* YCo3Al2 [P6/mmm]: r2SCAN mean atoms-in-molecules (AIM) basin volume for Y 15.1 Å^3, mean atoms-in-molecules (AIM) basin volume for Co 19.4 Å^3, mean atoms-in-molecules (AIM) basin volume for Al 7.7 Å^3
* Ba4InO [I41/a]: r2SCAN heat of formation -1.1 eV/atom
* Ba2IrN [I-42d]: r²SCAN+rVV10 Re(ε) at 633 nm -0.52, absorptive part ε2 of the complex permittivity for 633 nm light 8.4
* Sr2Pd4InSn [P-3m1]: r2SCAN G-modulus 26.0 GPa, Young's modulus of elasticity 67.2 GPa, negative ratio of transverse to axial strain 0.29, density ρ 7.24 g/cm³, bulk modulus −V(∂P/∂V) 47.9 GPa, universal anisotropy factor AU 1.2
* MnAgZn6 [P4/mmm]: r2SCAN magnetic moment 0.4 μB/atom
* Zn4AsPI2 [I-4]: r²SCAN+rVV10 shifted to the HSE06 gap computed absorption edge offset above Eg 0.05 eV, direct absorption onset at α = 10 μm⁻¹ 3.54 eV, direct absorption coefficient at 589 nm 0.00 per μm, limiting efficiency of a 0.5-micrometre-thick solar cell based on the direct absorption spectrum 9.5 %
* CaNpO2Br [P2_1/m]: r2SCAN magnetic moment 0.0 μB/atom
* ScMgPd4Sn2 [R-3m]: r2SCAN reflectivity for light of wavelength 450 nm 41 %, reflectivity for light of wavelength 550 nm 46 %, reflectivity for light of wavelength 633 nm 43 %, reflectivity for light of wavelength 650 nm 42 %
* La4In3Sn [Pmm2]: r2SCAN PDOS(EF) of lanthanum 5d orbitals per eV per atom of La 0.84, PDOS(EF) of lanthanum 4f orbitals per eV per atom of La 0.057, PDOS(EF) of indium 5s orbitals per eV per atom of In 0.009, PDOS(EF) of indium 5p orbitals per eV per atom of In 0.32, PDOS(EF) of tin 5s orbitals per eV per atom of Sn 0.006, PDOS(EF) of tin 5p orbitals per eV per atom of Sn 0.11
* Ti5Mo4Pd [P4/mmm]: r2SCAN reflectivity for light of wavelength 450 nm 53 %, reflectivity for light of wavelength 550 nm 53 %, reflectivity for light of wavelength 633 nm 58 %, reflectivity for light of wavelength 650 nm 59 %
* Na2TlSnBr6 [R3]: r²SCAN+rVV10 energy separation to the next valence band of the same spin 1.03 eV
* MnSb2O4 [P4_2/mbc]: r²SCAN+U shifted to the HSE06 gap refractive index perpendicular to the c axis at 589 nm 2.13, refractive index for 589 nm light polarised parallel to the c-axis 2.18
* Mg2VCo5B2 [P4/mbm]: r2SCAN heat of formation -0.1 eV/atom
* Ca2P2Se6 [P2_1/c]: r²SCAN shifted to the HSE06 gap direct absorption onset at α = 1 μm⁻¹ 3.33 eV, computed absorption edge offset above Eg 0.14 eV, direct absorption onset at α = 10 μm⁻¹ 3.49 eV, direct absorption coefficient at 589 nm 0.00 per μm, limiting efficiency of a 0.5-micrometre-thick solar cell based on the direct absorption spectrum 2.2 %
* FrEuBi [P4/nmm]: r²SCAN+rVV10 mean atoms-in-molecules (AIM) basin volume for Fr 51.4 Å^3, mean atoms-in-molecules (AIM) basin volume for Eu 26.6 Å^3, mean atoms-in-molecules (AIM) basin volume for Bi 65.5 Å^3
* TaGa2 [I41/amd]: r2SCAN mean atoms-in-molecules (AIM) basin volume for Ta 16.1 Å^3, mean atoms-in-molecules (AIM) basin volume for Ga 15.9 Å^3
* Ba6Si2Bi [Immm]: r2SCAN electron occupation of the 6p subshell per bismuth atom 4.9, bismuth 6p band centre (filled states only, Fermi level at zero) -1.95 eV
* Y2VB6 [P6/mmm]: r2SCAN product of resistivity and electron mean free path along the least favourable axis 30.2 ×10⁻¹⁶ Ω m²
* LiVSeS [P6_3mc]: r2SCAN hole effective mass in the ab plane 1.8 mₑ, c-axis hole effective mass 20 mₑ
* VAlAsO [P4/nmm]: r2SCAN absorption cross section per unit volume of a small sphere in water from 400 to 700 nm 11 μm²/μm³, absorption cross section per unit volume of a small sphere in water from 700 to 1350 nm 3.7 μm²/μm³
* Fe2GeO5 [Cmcm]: r²SCAN+U average electron effective mass 9.40 mₑ
* Pr2O2(CN2) [P-3m1]: r2SCAN energy separation between the two highest valence bands 0.00 eV
* NaCuThSe3 [Cmcm]: r²SCAN+rVV10 shifted to the HSE06 gap computed absorption edge offset above Eg 0.37 eV, direct absorption onset at α = 10 μm⁻¹ 3.37 eV, direct absorption coefficient at 589 nm 0.00 per μm, limiting efficiency of a 0.5-micrometre-thick solar cell based on the direct absorption spectrum 7.8 %
* PdTeSe4 [C2/m]: HSE06 computed band gap including spin-orbit coupling 0.00 eV
* Zr2Ni4ZnAl [P-3m1]: r2SCAN NN Ni–Al separation 2.44 Å, NN Ni–Zn separation 2.45 Å, NN Zr–Ni separation 2.67 Å
* SrAl5 [P6/mmm]: r2SCAN average net Bader charge per Sr atom 1.29 e, average net Bader charge per Al atom -0.26 e
* Rh5Zn2GaB2 [P4/mbm]: r2SCAN electron occupation of the 4p subshell per gallium atom 2.2, gallium 4p band centre (filled states only, Fermi level at zero) -4.03 eV, electron occupation of the 2p subshell per boron atom 2.4, boron 2p band centre (filled states only, Fermi level at zero) -4.93 eV
* SrPdCuZn [R3m]: r2SCAN PDOS(EF) of strontium 4d orbitals per eV per atom of Sr 0.50, PDOS(EF) of palladium 4d orbitals per eV per atom of Pd 0.16, PDOS(EF) of copper 3d orbitals per eV per atom of Cu 0.078, PDOS(EF) of zinc 3d orbitals per eV per atom of Zn 0.011
* Rb3LaAs2O6 [P-3m1]: r2SCAN hole effective mass in the ab plane 1.9 mₑ, c-axis hole effective mass 1.9 mₑ
* Sr5O(PO4)3 [P6_3/m]: r2SCAN electron occupation of the 3p subshell per phosphorus atom 1.0, occupied P 3p band centre relative to the VBM -4.47 eV, electron occupation of the 2p subshell per oxygen atom 5.1, occupied O 2p band centre relative to the VBM -2.06 eV
* RbSrCrF6 [Imma]: r²SCAN+U m(Cr) 2.39 μ_B
* Pr2Ru2O7 [Fd-3m]: r2SCAN density of states effective mass for electrons 1.3 mₑ, effective density of states at the conduction band edge at 300 K 3.5e+19 cm⁻³, CB1–CB2 separation within the CBM spin channel 0.20 eV, hole mass 7.3 mₑ, valence-band density-of-states effective mass 6.4 mₑ, VB effective density of states at 300 K 4e+20 cm⁻³